Simulation summary

a-InGaZnO4 (low density, 4.75 g/cc), Ga atom (neighbours O at 1.83, 1.85 and 1.89 Å; nearest metal Ga at 2.90 Å; 1.66 Å from the defect) with the most spin in its sphere at an O vacancy (charge +1; the missing O was bonded to 2 Ga and 1 Zn; nearest metals Ga at 1.7 Å, Ga at 1.9 Å, Zn at 2.3 Å, Ga at 3.6 Å and In at 3.8 Å) by r2SCAN (remark: a learned potential made the glass; this form is never the stable one in HSE06) => s-orbital spin population in the atom's PAW sphere 0.053 electrons, p component of the local spin magnetization in the PAW sphere 0.065 electrons, d spin density integrated over the atom's PAW sphere 0.015 electrons